Simulation summary

| formula | symmetry | system | method | remark | result |
|---|---|---|---|---|---|
| ordered Mg0.5Zn0.5Te | P-4m2, tetragonal | Ge on the Te site | r2SCAN+rVV10, against HSE06's band edges | - | E_C − E_D 2.23 eV; E_A − E_V 1.09 eV; deepest defect transition level, from the nearer of the VBM and CBM 1.09 eV |
| Sr2Zr7O16 | R-3, rhombohedral | Br interstitial | r2SCAN, against HSE06's band edges | - | E_C − E_D 4.02 eV; E_A − E_V 1.79 eV; deepest defect transition level, from the nearer of the VBM and CBM 1.79 eV |
| Ag2AlBS4 | I-4, tetragonal | Pd interstitial | r2SCAN, against HSE06's band edges | - | E_C − E_D 2.43 eV; deepest defect transition level, from the nearer of the VBM and CBM 0.80 eV |
| Sr3MoO6 | R-3, rhombohedral | W on the Mo site | r2SCAN, against HSE06's band edges | - | E_C − E_D 3.11 eV; deepest defect transition level, from the nearer of the VBM and CBM 0.81 eV |
| Bi2ZrO5 | Pnma, orthorhombic | Co interstitial | r2SCAN, against HSE06's band edges | - | E_C − E_D 0.65 eV; E_A − E_V 2.04 eV; deepest defect transition level, from the nearer of the VBM and CBM 0.65 eV |
| β-yttrium(III) fluoride | - | Ag interstitial | r2SCAN, against HSE06's band edges | - | E_C − E_D 3.04 eV; E_A − E_V 7.22 eV; deepest defect transition level, from the nearer of the VBM and CBM 3.04 eV |
| CaTiGeO5 | C2/c, monoclinic | missing Ca atom | r2SCAN, against HSE06's band edges | - | E_C − E_D 3.37 eV; E_A − E_V 1.11 eV; deepest defect transition level, from the nearer of the VBM and CBM 1.25 eV |
| Hf2(CN2)N2 | P-3m1, trigonal | C on the N site | r2SCAN, against HSE06's band edges | - | E_C − E_D 2.47 eV; E_A − E_V 1.07 eV; deepest defect transition level, from the nearer of the VBM and CBM 1.07 eV; defect PL peak position 2.09 eV; classical barrier for nonradiative carrier capture 1.96 eV |
| Bi2O2S (bismuth oxysulphide) | Pnnm, orthorhombic | interstitial S | r2SCAN, against HSE06's band edges | - | E_C − E_D 0.91 eV; deepest defect transition level, from the nearer of the VBM and CBM 0.66 eV |
| alpha-YPS | P-1, triclinic | H interstitial | r2SCAN, against HSE06's band edges | - | E_C − E_D 2.52 eV; E_A − E_V 4.02 eV; deepest defect transition level, from the nearer of the VBM and CBM 2.52 eV; defect formation energy of the +1 hydrogen interstitial at the valence band edge with respect to gaseous H2 -2.30 eV |
| MgO | Fm-3m | interstitial N | r2SCAN, against HSE06's band edges | - | E_C − E_D 4.07 eV; E_A − E_V 3.94 eV; deepest defect transition level, from the nearer of the VBM and CBM 2.60 eV |
| bixbyite diindium trioxide | - | Ag interstitial | a hydrogen-like model (on r2SCAN's band mass) | a hydrogen-like estimate | E_C − E_D 0.03 eV |
| ordered In0.25Al0.75N | Cm, monoclinic | Cu on the In site | r2SCAN, against HSE06's band edges | - | E_C − E_D 2.91 eV; E_A − E_V 1.70 eV; deepest defect transition level, from the nearer of the VBM and CBM 1.70 eV |
| vysotskite (palladium monosulfide) | P4_2/m, tetragonal | Li interstitial | a hydrogen-like model (on r2SCAN's band mass) | a hydrogen-like estimate | E_C − E_D 0.02 eV; deepest defect transition level, from the nearer of the VBM and CBM 0.02 eV |
| GeSCl2 | Pnna, orthorhombic | Ga on the Ge site | r2SCAN+rVV10, against HSE06's band edges | - | E_C − E_D 2.94 eV |
| monoclinic perovskite bismuth scandium oxide | - | Na interstitial | r2SCAN, against HSE06's band edges | - | E_C − E_D 0.48 eV; E_A − E_V 3.40 eV; deepest defect transition level, from the nearer of the VBM and CBM 0.48 eV |
| Mg3BN3 (magnesium boronitride) | P4/mmm, tetragonal | P on the N site | r2SCAN, against HSE06's band edges | - | E_C − E_D 0.50 eV; deepest defect transition level, from the nearer of the VBM and CBM 0.50 eV |
| YTa3N6 | P21/m | interstitial Li | a hydrogen-like model (on r2SCAN's band mass) | a hydrogen-like estimate | E_C − E_D 0.00 eV; deepest defect transition level, from the nearer of the VBM and CBM 0.00 eV |
| Cd4OS3 | Pmn21 | N on O's site | r2SCAN, against HSE06's band edges | - | E_C − E_D 1.31 eV; E_A − E_V 0.93 eV; deepest defect transition level, from the nearer of the VBM and CBM 0.84 eV |
| SrPdTeO6 | P312, trigonal | missing Pd atom | r2SCAN, against HSE06's band edges | - | E_C − E_D 2.29 eV; E_A − E_V 2.02 eV; deepest defect transition level, from the nearer of the VBM and CBM 1.40 eV |
| La3Ga5HfO14 | P321 | interstitial Li | r2SCAN, against HSE06's band edges | - | E_C − E_D 0.20 eV; deepest defect transition level, from the nearer of the VBM and CBM 0.20 eV |
| NaLi2LaBi2 | P-3m1, trigonal | Zn interstitial | r2SCAN+rVV10, against HSE06's band edges | - | E_C − E_D 0.22 eV; deepest defect transition level, from the nearer of the VBM and CBM 0.22 eV |
| β-gallium monosulfide | P6_3/mmc, hexagonal | Co interstitial | r2SCAN+rVV10, against HSE06's band edges | - | E_C − E_D 1.33 eV; E_A − E_V 2.03 eV; deepest defect transition level, from the nearer of the VBM and CBM 1.07 eV |
| ordered Ge0.25Si0.75 | P-4m2, tetragonal | Al interstitial | a hydrogen-like model (on r2SCAN's band mass) | a hydrogen-like estimate | E_C − E_D 0.03 eV; deepest defect transition level, from the nearer of the VBM and CBM 0.03 eV |
| δ′-strontium metasilicate | - | N on the O site | r2SCAN, against HSE06's band edges | - | E_C − E_D 5.34 eV; energy depth of the deepest N-related level 2.23 eV; E_A − E_V 2.23 eV |
| LaSeS | P2_1/c, monoclinic | interstitial La | a hydrogen-like model (on r2SCAN's band mass) | a hydrogen-like estimate | E_C − E_D 0.01 eV; deepest defect transition level, from the nearer of the VBM and CBM 0.01 eV |
| Bi2O2(SO4) | C2/c | interstitial H | r2SCAN, against HSE06's band edges | - | E_C − E_D 0.84 eV; deepest defect transition level, from the nearer of the VBM and CBM 0.84 eV; E_A − E_V 3.19 eV; H⁺ interstitial formation energy at the valence band edge -1.37 eV |
| Ga2SnO4 | Ama2, orthorhombic | Ni interstitial | r2SCAN, against HSE06's band edges | - | E_C − E_D 1.84 eV; E_A − E_V 2.84 eV; deepest defect transition level, from the nearer of the VBM and CBM 1.84 eV |
| B20 ruthenium monosilicide | - | Na interstitial | r2SCAN, against HSE06's band edges | - | E_C − E_D 0.12 eV; deepest defect transition level, from the nearer of the VBM and CBM 0.12 eV |
| ordered InAs0.25P0.75 | P-43m, cubic | Al interstitial | a hydrogen-like model (on r2SCAN+rVV10's band mass) | a hydrogen-like estimate | E_C − E_D 0.01 eV |
| HfTaN3 | Pnma, orthorhombic | As on the Hf site | r2SCAN, against HSE06's band edges | - | E_C − E_D 0.18 eV; E_A − E_V 0.34 eV; deepest defect transition level, from the nearer of the VBM and CBM 0.18 eV |
| MgTe | F-43m | Bi on Te's site | r2SCAN+rVV10, against HSE06's band edges | - | E_C − E_D 2.79 eV; E_A − E_V 1.45 eV; deepest defect transition level, from the nearer of the VBM and CBM 1.45 eV |